DFT results

(10-10) surface of ruthenium, initially bare, with 13.1 oxygen atoms added per square nanometer, recoil ejection of RuO from the surface, RuO incl. shared ligands, outward surface-normal recoil of 10.74 eV (one trajectory), 8 Ru-Ru, 2 Ru-O, 2 O-Ru surface bonds, Ru 1.59 Å below the top atom, 0.92 nm² cell, 0 K; r²SCAN molecular dynamics; upward displacement of the RuO after 13.91 fs: 0.560 Å; upward displacement of the RuO after 27.79 fs: 1.06 Å; upward displacement of the RuO after 42.79 fs: 1.55 Å; upward displacement of the RuO after 59.58 fs: 2.05 Å; upward displacement of the RuO after 80.44 fs: 2.55 Å; upward displacement of the RuO after 107.44 fs: 3.02 Å